crystal  system  functional  remark  ¹⁷O quadrupole coupling constant (C_Q) [MHz]
low-density non-crystalline InGaZnO₄ (mass density 5.24 g/cm³)  O atom (bonded to 2 In and 1 Ga at 1.85 to 2.10 Å), defect-free quenched configuration #8  r²SCAN with semicore states  such values missed their lab check; a learned potential made the glass  5.06